Simulation summary

Within GW (G0W0@HSE06), Ga₂SSeTe (Cm) is found to have a computed minimum vertical band gap of 2.163 eV.